Cs4AuBr3 [Cmmm], neutral Br vacancy (site 2 of 2), 32-atom cell; r2SCAN+D3(BJ)-ATM; net spin moment of the cell: 1 μB; largest spin moment on one atom: 0.022 μB
PtIr₆Fe [P4/mmm], neutral vacancy on the iron sublattice (V(Fe)), 32-atom cell; DFT (PBEsol) (remark: doubtful); net spin moment of the cell: 4.315 μB
PbFCl-type BaFI, oxygen substituting for fluorine (O(F)), 1 in 8; PBEsol+D3(BJ); net spin moment of the cell: 0.937 μB; largest spin moment on one atom: 0.431 μB
AlRuNbMg [F4̄3m], neutral aluminum on the niobium site (Al(Nb)), 32-atom cell; DFT (PBEsol) (remark: doubtful); net spin moment of the cell: 0.252 μB; largest spin moment on one atom: 0.016 μB
scheelite-type WBaO₄ [I4₁/a], bismuth substituting for tungsten (Bi(W)), 1 in 4; r2SCAN+rVV10; net spin moment of the cell: 1 μB; largest spin moment on one atom: 0.260 μB
TiBaS₄ [C2/c], niobium substituting for titanium (Nb(Ti)), 1 in 8; DFT (PBEsol); net spin moment of the cell: 1 μB; largest spin moment on one atom: 0.327 μB
Li₁₄P₂N₆O₃ [P3̄], neutral vacancy on the nitrogen sublattice (V(N)), 25-atom cell; DFT (r2SCAN); net spin moment of the cell: 1 μB; largest spin moment on one atom: 0.066 μB
perovskite ZnGeO₃ [Pnma], ruthenium substituting for germanium (Ru(Ge)), 1 in 8; DFT (r2SCAN); net spin moment of the cell: 2 μB
BiCd₂YO₆ [R3], neutral vacancy on the cadmium sublattice (V(Cd)) (site 1 of 2), 40-atom cell; DFT (LDA); net spin moment of the cell: 1.997 μB; largest spin moment on one atom: 0.188 μB
spinel VMg₂O₄, platinum substituting for magnesium (Pt(Mg)), 1 in 8; DFT (PBEsol) (remark: doubtful); net spin moment of the cell: 3.033 μB; largest spin moment on one atom: 0.778 μB
Cu₂UBa₂Se₅ [C2/m], iodine substituting for selenium (I(Se)) (site 3 of 3), 1 in 15; PBEsol+SOC (remark: doubtful: the moment doesn't fit the electron count, so bands are partly filled on this k-mesh); net spin moment of the cell: 5.846 μB; largest spin moment on one atom: 1.882 μB; largest orbital moment on one atom, in size: 2.745 μB
FeCuSr₂O₃S [P4/nmm], yttrium substituting for strontium (Y(Sr)) (9-fold site), 12.5% Y; HISS; net spin moment of the cell: 19 μB; largest spin moment on one atom: 4.127 μB
ilmenite-type NbLiO₃, cobalt substituting for lithium (Co(Li)), 25% Co; r2SCAN+rVV10; net spin moment of the cell: 2 μB; largest spin moment on one atom: 2.049 μB
K₂FrAs [Fm3̄m], silicon substituting for arsenic (Si(As)), 1 in 8; DFT (PBEsol); net spin moment of the cell: 1 μB; largest spin moment on one atom: 0.517 μB
BiCu₂AgF₈ [I422], neutral native silver interstitial (Agᵢ), 24-atom cell; DFT (PBEsol); net spin moment of the cell: 3 μB; largest spin moment on one atom: 0.553 μB
YBr3, neutral Br-on-Y antisite in a sheet, 32-atom cell; DFT (r2SCAN); net spin moment of the cell: 2 μB; largest spin moment on one atom: 0.732 μB